With transition-state theory on RPBE//r²SCAN+rVV10, we obtain for the reaction SiCl2(g) + Cl* → SiCl3* (insertion in a surface bond) at a surface Si atom on Cl-covered Si(111) (1.15 nm² cell) (remark: not checked against measurements) a log10 of the rate in s⁻¹ per unoccupied site for gas-phase reactant at 1 Torr crossing the barrier at 400 °C of -12.7, a log10 of the rate in s⁻¹ per unoccupied site for gas-phase reactant at 1 Torr crossing the barrier at 600 °C of -9.6, a log10 of the rate in s⁻¹ per unoccupied site for gas-phase reactant at 1 Torr crossing the barrier at 800 °C of -7.6 and a log10 of the rate in s⁻¹ per unoccupied site for gas-phase reactant at 1 Torr crossing the barrier at 1000 °C of -6.2.